r2SCAN+rVV10 predicts that Se31Si30Ge20Te19 glass (remark: a learned potential made the glass; its conductivities tend to be high) has a Cahill-Pohl minimum thermal conductivity at 300 K of 0.35 W/(m K), a Cahill-Pohl minimum thermal conductivity at high temperature of 0.36 W/(m K), a longitudinal speed of sound of 2.90 km/s and a transverse speed of sound of 1.63 km/s.
r2SCAN+rVV10 predicts that HfO2-ZrO2-Al2O3-TiO2 glass (26.9 mol% ZrO2, 10.8 mol% TiO2 and 7.5 mol% Al2O3, balance HfO2) (remark: a learned potential made the glass; this method failed its lab check; its conductivities tend to be low) has a Allen-Feldman thermal conductivity at 300 K of 0.911 W/(m K) and a thermal diffusivity at 300 K of 0.352 mm²/s.
r2SCAN+rVV10 gives ZrO2-WO3 glass (40 mol% WO3, balance ZrO2) (remark: a learned potential made the glass; this method failed its lab check; its conductivities tend to be low) a Allen-Feldman thermal conductivity (100 K) of 0.374 W/(m K), a Allen-Feldman thermal conductivity (150 K) of 0.510 W/(m K), a Allen-Feldman thermal conductivity (200 K) of 0.607 W/(m K), a Allen-Feldman thermal conductivity (250 K) of 0.676 W/(m K), a Allen-Feldman thermal conductivity (400 K) of 0.794 W/(m K) and a Allen-Feldman thermal conductivity (500 K) of 0.833 W/(m K).
r2SCAN+rVV10 predicts that amorphous Ta94Al6 oxide (remark: a learned potential made the glass) has a Cahill-Pohl minimum thermal conductivity at 300 K of 0.76 W/(m K), a Cahill-Pohl minimum thermal conductivity at high temperature of 0.82 W/(m K), a longitudinal speed of sound of 4.05 km/s and a transverse speed of sound of 2.23 km/s.
r2SCAN+rVV10 predicts that Si0.16C0.63N0.07H0.14 glass (density 2.438 g/cm³) (remark: a learned potential made the glass) has a Young's modulus of 224.431 GPa, a mean coordination of 3.379, a mean bond length of 1.619 Å, a formation energy of 0.218 eV/atom and a pressure of 3.099 GPa.
r2SCAN+rVV10 gives Se31Ge28As26Sb15 glass (remark: a learned potential made the glass) a density of 5.027 g/cm³, a Young's modulus of 31.357 GPa, a mean coordination of 3.023, a mean bond length of 2.527 Å and a formation energy of -0.030 eV/atom.
r2SCAN+rVV10 gives S70As23In7 glass (remark: a learned potential made the glass; its conductivities tend to be high) a Cahill-Pohl minimum thermal conductivity at 300 K of 0.33 W/(m K), a Cahill-Pohl minimum thermal conductivity at high temperature of 0.34 W/(m K), a longitudinal speed of sound of 2.57 km/s and a transverse speed of sound of 1.40 km/s.
r2SCAN with HSE06's shift predicts that Si0.84B0.16O0.36N1.04 glass (remark: a learned potential made the glass) has a calculated Tauc gap of 4.373 eV and a refractive index at 633 nm of 1.907.